{"compound": "SrTiO3 (amorphous)", "system": "reaction Ti-O + H2O → Ti-OH + H-O of one molecule with one Ti-O bond, lowest found in a search over such bonds", "method": "PBE0-D3(BJ) on r²SCAN+rVV10 geometries", "remark": "the same calculation in r2SCAN+rVV10 missed its lab check on reaction energies; a learned potential made the glass; the search is unsure in glasses with a metal; the attacked bond doesn't fully break", "energy of reaction from the separated gas molecule and glass, negative when energetically favored [eV]": -1.38}
{"compound": "reaction Al(CH3)(Cp)* → Al(CH3)* + (Cp)* on Al/Sc-terminated Al3Sc(111)", "method": "r²SCAN+rVV10//rev-vdW-DF2", "remark": "this method puts whole depositions too far uphill", "reaction energy relative to isolated adsorbed species, without coadsorbate interactions [eV]": -0.98}
{"compound": "amorphous In-Ga-Zn oxide (In:Ga:Zn = 1:3:2)", "system": "Ga atom (bonded to 4 O; 2.50 Å from the defect) at interstitial H (charge -1; as a hydroxyl; nearest metals Ga at 2.4 Å, Ga at 2.5 Å, Ga at 2.5 Å, Ga at 2.7 Å and In at 3.3 Å)", "method": "LAK on r²SCAN geometries", "remark": "such values missed their lab check; a learned potential made the glass; it may ionize in a larger cell; metals trap two of the electrons, and in HSE06 such forms are almost never as stable as charge +1", "⁷¹Ga quadrupole coupling constant (C_Q) [MHz]": 15.2}
{"compound": "fluorine diffusion from below toward the Rh(111) surface", "system": "1.8 F atoms/nm², from its most stable site 2.15 to 4.3 Å deep to that on the surface", "method": "r²SCAN+rVV10 on rescaled rev-vdW-DF2 geometries", "remark": "not checked against measurements; the slab may have a lower magnetic state; metastable, as a structure with a displaced host atom lies lower; a lower minimum on the inner side makes the barrier from there higher; the saddle leads to a state with a displaced host atom", "energy barrier for the entire pathway, neglecting zero-point vibrational energy [eV]": 1.72}
{"compound": "gas-phase dissociative electron attachment e⁻ + CuH(dmap) → CuH⁻ + dmap", "system": "dmap: 1-dimethylamino-2-propoxo", "method": "B2GP-PLYP-D3(BJ)//ωB97X-D3(BJ)", "remark": "not checked against measurements", "0 K thermochemical threshold energy [eV]": 1.96}
{"compound": "monolayer H-terminated Si(110) (one H per top Si atom) after adsorbing 3.2 HF molecules per nm²", "system": "reaction HF(g) → HF(surface, split or whole), 1.25 nm² cell", "method": "r²SCAN+rVV10", "remark": "this method missed its lab check on metals; a rebuilt layer, which a real surface needn't reach", "average reaction energy from zero to this coverage [eV]": -1.07, "mean differential reaction energy over the coverage step from 2.4 per nm² to this coverage [eV]": -1.15}
{"compound": "bare copper(111)", "system": "H2O adsorbed on a full inhibitor layer of pyridine (bound by pyridine → C5H4N* + ½ H2; 4.7 per nm²), 1.48 nm² cell, gas at 10 Pa", "method": "transition-state theory on r²SCAN+rVV10", "remark": "this method missed its lab check on layers' densities and losses", "log10 θeq of the intact molecule at 250 °C, neglecting reactions": -7.7}
{"compound": "gaseous Nb(CH3O)5", "system": "10 Pa in 100 Pa of N2", "method": "unimolecular rate theory on PBE0-D3(BJ)", "remark": "the same calculation in ωB97M-V missed its lab check on main-group rates; faster routes may be missing", "log10 of the total first-order rate constant for one-step unimolecular decomposition, in s⁻¹, at 100 °C": -12.3, "log10 of the total first-order rate constant for one-step unimolecular decomposition, in s⁻¹, at 200 °C": -6.4, "log10 of the total first-order rate constant for one-step unimolecular decomposition, in s⁻¹, at 300 °C": -3.0, "log10 of the total first-order rate constant for one-step unimolecular decomposition, in s⁻¹, at 400 °C": -0.7, "T at which k_uni,tot = 0.01 s⁻¹ (one-step decomposition) [°C]": 340}
{"compound": "AlN", "space_group": "P6_3mc", "system": "Fe replacing Al at the I2 fault, (0001) plane,, charge 0", "method": "HSE06 on r²SCAN geometries", "remark": "not checked against measurements", "ΔE_seg (site adjacent to the fault plane, nearest position, negative = segregation favored) [eV]": -0.082}
{"compound": "gaseous HfCl(OMe)", "system": "name: chloro(methoxo)hafnium", "method": "r²SCAN-D4//ωB97X-D3(BJ)", "remark": "not checked against measurements", "negative-ion vertical detachment energy [eV]": 0.89}
{"compound": "polar Pca2₁ Hf0.5Zr0.5O2 containing Gd on 6.25% of cation sites together with compensating O-site vacancies on 1.56% of O sites", "system": "clamped to the polar phase's (001) plane at -1% biaxial strain, in its own lowest orientation, one quasi-random Hf15Zr15Gd2O63 cell", "method": "r²SCAN+rVV10", "remark": "not checked against measurements", "shortest lattice parameter of the pseudocubic cell [Å]": 5.007, "intermediate edge length of the pseudocubic cell [Å]": 5.129, "longest pseudocubic lattice parameter [Å]": 5.216}
{"compound": "bare ruthenium(0001)", "system": "reaction HfCp(NMe2)3 → C11H22HfN3* + H* (by C-H scission; HfCp(NMe2)3 = (cyclopentadienyl)tris(dimethylamido)hafnium) at a full inhibitor layer of 1-hexyne (bound by BuCCH → C6H9* + ½ H2; 6.3 per nm²), 1.57 nm² cell, gas at 10 Pa", "method": "transition-state theory on optB88-vdW//r²SCAN+rVV10", "remark": "not checked against measurements; from a constrained structure, not a true saddle; the final products' energy is unknown; with estimated vibrations", "log10 of the net turnover frequency in s⁻¹ at 150 °C, neglecting competing reactions": -99.5, "log10 of the net turnover frequency in s⁻¹ at 250 °C, neglecting competing reactions": -81.8, "log10 of the net turnover frequency in s⁻¹ at 350 °C, neglecting competing reactions": -69.8}